{"formula": "TaNbWRu", "sg": "F-43m", "case": "(110) surface, 4.5 Å film", "xc": "r2SCAN+SOC", "E_vac − E_F [eV]": 4.4}
{"formula": "Ti2PdN", "sg": "R-3m", "case": "(11-20) surface, 8.8 Å film", "xc": "r2SCAN+D3(BJ)", "E_vac − E_F [eV]": 3.4}
{"formula": "AgZnGa", "case": "(11-20) surface slab, about 9 Å thick", "xc": "DFT-r2SCAN", "E_vac − E_F [eV]": 4.4}
{"formula": "dicobalt carbide (Co2C)", "sg": "Pnnm", "case": "(110) surface, 12.2 Å film", "xc": "DFT (LDA)", "E_vac − E_F [eV]": 4.2}
{"formula": "Y6Rh5Ga", "sg": "Immm", "case": "(001) surface, 7.2 Å film", "xc": "HISS", "E_vac − E_F [eV]": 3.5}
{"formula": "MgIrRhAl", "sg": "F-43m", "case": "(110) surface, 4.3 Å film", "xc": "vdW-DF2", "E_vac − E_F [eV]": 4.7}
{"formula": "Pd8Cu2In", "sg": "C2/m", "case": "(100) surface, 13.2 Å film", "xc": "r2SCAN+rVV10", "E_vac − E_F [eV]": 4.8}
{"formula": "Y2Fe3Al", "sg": "P63/mmc", "case": "(10-10) surface, 4.5 Å film", "xc": "vdW-DF2", "E_vac − E_F [eV]": 3.4}
{"formula": "ScZr2Au6", "sg": "C2/m", "case": "(010) surface, 15.3 Å film", "xc": "r2SCAN+SOC", "E_vac − E_F [eV]": 4.5}
{"formula": "Sr2CaMg3", "case": "(110) surface slab, about 9 Å thick (on the ordered crystal's own axes), with Y for the outermost Ca", "xc": "HISS+SOC", "E_vac − E_F [eV]": 3.1}
{"formula": "YbIr", "case": "(110) surface slab, about 12 Å thick, with Ag for the outermost Ir", "xc": "MS-B86bl", "E_vac − E_F [eV]": 3.1}
{"formula": "TlNiO3", "sg": "Pnma", "case": "(001) surface, 7.8 Å film", "xc": "DFT-PBEsol", "remark": "doubtful", "E_vac − E_F [eV]": 5.9}
{"formula": "Hf4C3N", "case": "(110) surface slab, about 11 Å thick ({100} on the underlying cubic axes), with Ge for the outermost C", "xc": "rev-vdW-DF2", "E_vac − E_F [eV]": 4.6}
{"formula": "RhPt2Ni2Al5", "sg": "P4/mmm", "case": "(110) surface, 6.2 Å film", "xc": "DFT-HSE06", "remark": "doubtful: the k-mesh, or the interpolation on it, may be too coarse", "E_vac − E_F [eV]": 4.9}
{"formula": "Mg4Pt2Ga3", "sg": "C2/m", "case": "(100) surface, 13.6 Å film", "xc": "EV93", "E_vac − E_F [eV]": 2.8}
{"formula": "CaZnIn", "sg": "P-62m", "case": "(10-10) surface, 12.6 Å film", "xc": "DFT-PBEsol", "E_vac − E_F [eV]": 3.1}